First-principles data

compound; theory; log10 of the forward rate constant in s⁻¹ (200 °C); log10 of the forward rate constant in s⁻¹ (300 °C); log10 of the forward rate constant in s⁻¹ (400 °C); log10 of the backward rate constant in s⁻¹ (300 °C, per site at unit coverages)
ligand-dissociation step Ru(CH₃C(CH)C(CH₂)CH₃)* ⟶ Ru* + CH₃C(CH)C(CH₂)CH₃* at the Ru(10-11) surface; harmonic transition-state theory on RPBE//rev-vdW-DF2; 6.9; 7.9; 8.5; 6.9